- RuCp2 adsorbed on bare tetragonal SrTiO3(001), TiO2-ended, non-dissociative adsorption, θ = 0.83 nm⁻²: ωB97M-V//r2SCAN+rVV10 (remark: not checked against measurements; the real surface's reconstruction is left out) adsorption energy (negative if bound) -1.02 eV
- adsorbate-free Rh (111) facet, surface Rh atom (bonded to H and 9 Rh, and to Si of the adsorbate; 0.1 Å above the adsorbate-free surface's top heavy atom; one of 2 alike) beside intact adsorbed SiH2, areal coverage of 1.01 per square nanometer: r2SCAN on r2SCAN+rVV10 geometries (remark: partly dissociated, with a bond stretched by over 18%; at best metastable, as a reacted form is lower) Bader charge of Rh (ground state) -0.20 e, Bader charge of Rh (with the core hole, counting its charge) -0.27 e
- reaction MoO(PhEt)* → Mo(PhEt)* + O* on Mo(321) precovered with 13.2 O per nm², 1.67 nm² cell, PhEt: ethylbenzene: r2SCAN+rVV10//rev-vdW-DF2 (remark: the same calculation in rev-vdW-DF2 missed its lab check on clean surfaces' barriers; the layer has a lower arrangement that the search missed; the barrier may be too high, as the path starts above the reactants' lowest state) activation barrier from the adsorbed reactant 2.00 eV
- amorphous oxide of In and Zn in the atomic ratio 1:2, In atom (bonded to 5 O; to 6 O without the defect; 2.81 Å from the defect) at interstitial H (charge +1; as a hydroxyl; nearest metals Zn at 2.5 Å, Zn at 2.5 Å, Zn at 2.7 Å, Zn at 2.7 Å and In at 2.8 Å): r²SCAN (remark: such values missed their lab check, which had only other elements; a learned potential made the glass; the sign means little, as η is near 1) quadrupole coupling C_Q of ¹¹⁵In 298 MHz, field-gradient asymmetry η 0.92
- amorphous oxide of Ga and Zn in the atomic ratio 1:2, Zn atom (with a share of the trapped electrons; neighbours O at 1.96 and 2.01 Å; nearest metal Zn at 2.45 Å; 1.54 Å from the defect) at an O vacancy with one H 3.9 Å away (charge -1; as H on metal; the missing O was bonded to 1 Ga and 3 Zn; the metals nearest to the vacant site are Zn at 1.5 Å, Zn at 1.6 Å, Zn at 1.8 Å, Zn at 2.0 Å and Zn at 3.3 Å): r²SCAN (remark: a learned potential made the glass; metals trap two of the electrons, and in HSE06 such forms are almost never as stable as charge +1) gain of s electrons in the atom's sphere (relative to the same atom without the defect) 0.11
- tetragonal (P42/nmc) Hf0.5Zr0.5O2 with Si on 3.12% of the cation sites and uncompensated vacancies on 3.12% of the O sites, stress-free, one quasi-random Zr16Hf15SiO62 cell: LDA (remark: the same calculation in r2SCAN+rVV10 missed its lab check) energy relative to the polar Pca21 phase 11.3 meV per formula unit
- amorphous SiO2 with 1.4 × 10¹⁴ free OH groups/cm², etch step (*O)3SiF + HF(g) + NH3(g) → (*O)2SiF2 + *OH + NH3(g) (HF breaking the Si-O back bond, with NH3 as the proton's relay), site: Si, initial bonds: F 1.58 Å, O 1.63 Å, O 1.63 Å, O 1.65 Å, bond broken: 1.65 Å, cell area: 1.45 nm²: r2SCAN+rVV10 (remark: this method missed its lab check on barriers; a barrierless path may exist; a higher saddle may lie on the way; one patch of a glass that a learned potential made; one site of one small amorphous model; the saddle covers only a later part of the step; the saddle covers only part of the step; the surface is metastable, as it has a lower form) reverse barrier (from the adsorbed products) 1.17 eV
- H interstitial near the interface between HfO2/SiO2 and Si0.75Ge0.25(001) strained to Si, 0.0 Å into the Si0.75Ge0.25 from interface 1, the upper (001) face of Si0.75Ge0.25 against SiO2, bonded to 1 Ge + 1 Si at charge +1, bonded to 1 Si at charge -1: HSE06 (remark: one site in one model; this method missed its lab check) transition level above valence band of Si0.75Ge0.25 (+1/0) 0.50 eV, transition level below conduction band of Si0.75Ge0.25 (+1/0) 0.41 eV, transition level above valence band of amorphous SiO2 (+1/0) 4.72 eV, transition level below conduction band of amorphous SiO2 (+1/0) 2.75 eV, transition level above valence band of amorphous HfO2 (+1/0) 3.96 eV, transition level below conduction band of amorphous HfO2 (+1/0) 1.60 eV
- amorphous In-Ga oxide (In:Ga = 1:1), O atom (bonded to 4 In; 2.91 Å from the defect) at an O vacancy with one H 2.6 Å away (charge -1; as H on metal; the missing O was bonded to 2 In and 1 Ga; the metals nearest to the vacant site are Ga at 1.6 Å, In at 1.9 Å, In at 2.0 Å, Ga at 3.6 Å and In at 3.7 Å): HSE06 on r2SCAN geometries (remark: such values missed their lab check; a learned potential made the glass; metals trap two of the electrons, and in HSE06 such forms are almost never as stable as charge +1) quadrupole coupling C_Q of ¹⁷O -3.93 MHz
- atomic Al adsorbed on Al/Rh-terminated RhAl(110) precovered with 8.9 O per nm², simulation cell of 1.01 nm² in the surface plane: r2SCAN+rVV10//rev-vdW-DF2 (remark: the same calculation in rev-vdW-DF2 missed its lab check on clean surfaces; the surface itself rearranges; may include a further rebuilding of the surface) formation energy (against Al(s)) -2.28 eV, change in adsorption energy from the clean surface (positive if weaker) -1.72 eV
- bare (001) surface of monoclinic HfO2, surface Hf atom (bonded to 6 O; 0.8 Å below the adsorbate-free surface's top heavy atom) beside intact adsorbed C2H4, areal coverage of 0.95 per square nanometer: PBEsol ΔSCF on r2SCAN+rVV10 geometries (remark: its lab check passed, but had no case like this; the surface is metastable, as it has a lower form; its calibration, in a metal, may not carry over; a bond of the surface opens; less sure for a transition metal in a compound) core-level Hf 4f7/2 binding energy (from the vacuum level of the adsorbate-free surface, calibrated to one measured line) 21.82 eV
- TS2 of the aqueous SiF3-OSiH3 + H2O reaction (Si–O cleavage, cluster model of SiO2), 4 further explicit waters, in pure water, associative path; at this point: H transfer: ωB97M-V/SMD//B3LYP-D4 Si-O Wiberg bond order (bond to the leaving group) 0.67, intrinsic atomic orbital charge on the central Si 2.01 e, intrinsic atomic orbital charge on the leaving O -1.02 e
- bare α-Al2O3(1-102), etch step Cl2(g) → Cl (on 1 Al) + Cl (on 1 O) (Cl2 breaking its Cl-Cl bond), 1.22 nm² cell: HSE06-D3(BJ)//r2SCAN+rVV10 (remark: not checked against measurements; a lower path may exist) activation barrier (from the adsorbed state) 0.66 eV, transition-state energy (relative to the separated reactants) -0.03 eV, reverse barrier 0.53 eV
- hydrogen-passivated Si(100)-2×1 surface with one H bonded to each dimer Si atom, reaction Si-H* + PCl3 → Si-PCl2* + HCl (ligand exchange on a hydrogen-ended surface), periodic cell with a 1.18 nm² cross section: r2SCAN+rVV10 (remark: its k-points omit Γ, so the gap may be too wide) highest occupied level of the slab (before the step, relative to vacuum) -5.25 eV, lowest unoccupied level of the slab (before the step, relative to vacuum) -3.56 eV, highest occupied level of the slab (after the step, with any gaseous product gone, relative to vacuum) -5.54 eV
- WS2 in P63/mmc, 2H polytype, in tension along [2-1-10], other stresses relaxed: r2SCAN+rVV10 transverse strain (along [0001], at 15% tensile strain) -2.6 %
- CoCp(CO)2 adsorbed on a free monolayer of h-BN, coverage 0.74 per nm², intact: r2SCAN+rVV10 deformation energy of the surface 0.01 eV, deformation energy of the adsorbate 0.00 eV, interaction energy of the deformed adsorbate and surface -0.53 eV, nonlocal dispersion term of the adsorption energy -0.34 eV